DFT results

Calculations on a free-standing (112) slab of tetragonal (P42/nmc) ZrO$_{2}$ with 8 cation layers (hkl relative to a 3.6 Å × 3.6 Å × 5.2 Å cell, unpassivated) with one-shot HSE06 on r²SCAN+rVV10 orbitals and geometries (remark: not checked against measurements; it may have no barrier to the lower form; only metastable; the k-mesh can miss a band edge) yield an electron affinity from the bulk CBM, averaged over both surfaces of 2.01 eV.

Calculations on a Cl atom (bonded to Ga of the surface) of reacted Cl2 (split into Cl (on N) and Cl (on Ga)) on clean GaN(10-10) slab (surface coverage 1.01 nm⁻²) with r²SCAN+rVV10 (remark: other products may be lower) yield a Cl–Ga bond length to the surface of 2.15 Å and a height relative to the topmost heavy atom of the surface before adsorption of 2.2 Å.

Calculations on Ag$_\text{Ta}$ in TaN (P-62m) (most favorable crystallographically distinct site, rich conditions limited only by the pure elements or spontaneous vacancies, no other intermetallics or compounds included) with PBEsol on r²SCAN geometries (remark: not checked against measurements; may not be converged with the cell's size) yield an Ag impurity formation energy in the Ta-rich limit, referenced to bulk Ag of 4.45 eV and an Ag impurity formation energy in the N-rich limit, referenced to bulk Ag of 1.76 eV.

Calculations on V$_\text{Sn}$ in rutile SnO$_{2}$ (P4$_{2}$/mnm) (overall spin moment 1 μB when the defect charge is -1, 2 μB when it is -2, metastable arrangement when it is -1) with DFT-HSE06 (remark: may be a broken-symmetry spin state; one charge is never the lowest (negative U)) yield a mass-weighted displacement ΔQ between charge states -1 and -2 of 2.79 amu^½ Å and a maximum displacement of any atom between the q = -1 and q = -2 geometries of 0.15 Å.

Calculations on an O atom (bonded to 1 In and 3 Zn; 3.55 Å from the defect) at two interstitial H from a split H2 (charge 0; as one H on metal and a hydroxyl; the metals nearest to either H are Zn at 1.6 Å, In at 2.7 Å, In at 2.8 Å, Zn at 2.8 Å and In at 3.1 Å) in a-InGaZnO (In:Ga:Zn = 2:1:2) with DFT-r2SCAN (remark: such values missed their lab check; a learned potential made the glass) yield a ¹⁷O quadrupole coupling constant (C_Q) of 3.09 MHz and a quadrupolar asymmetry parameter η$_{Q}$ of 0.47.

Calculations on Cd$_\text{Zr}$ in ZrSiO$_{4}$ (I4$_{1}$/amd) (Δμ$_{i}$ = 0 for all elements, relative to the elemental phases) with DFT-HSE06 (remark: a hybrid suits this metal reservoir poorly; not checked against measurements) yield a defect formation energy at mid-gap of 8.49 eV, a stable charge state q at midgap E$_{F}$ of -2 e, a formation energy at the VBM for charge state 0 of 12.93 eV and a formation energy at the VBM for charge state -2 of 14.95 eV.

Calculations on an O atom (neighbours In at 2.13 Å (which has 6 O), In at 2.13 Å (6 O), In at 2.14 Å (5 O), In at 2.45 Å (6 O)) in amorphous In-Ga oxide (In:Ga = 2:1) (defect-free, quenched sample 7) with LAK ΔSCF on r²SCAN geometries (remark: not checked against measurements; a learned potential made the glass) yield an oxygen 1s core-level binding energy minus its mean value in the film without defects of -0.07 eV.

Calculations on Ir$_\text{In}$ in bixbyite In$_{2}$O$_{3}$ (In site, CN = 6 (O), d$_{avg}$ = 2.18 Å, M = 3 μB (q = +3), 2 μB (q = +2)) with DFT-r2SCAN (remark: one charge would lose its carrier to a band) yield a mass-weighted displacement ΔQ between charge states +3 and +2 of 1.52 amu^½ Å and a maximum displacement of any atom between the q = +3 and q = +2 geometries of 0.10 Å.